Computed values

beta-Si3N4 [P6_3/m, No. 176], V_Si-Ge_Si complex, charge -1, spin 1/2, about C1 symmetry, nucleus: N with 3 Si at 1.73 to 1.75 Å, 2.84 Å from the atom with the most spin
functional: r2SCAN on HSE06 geometries
remark: in a test radical the isotropic part was over 25% off the all-electron value
isotropic ¹⁴N hyperfine coupling a: 3.31 MHz
axial ¹⁴N hyperfine coupling b (A∥ = a + 2b): 1.53 MHz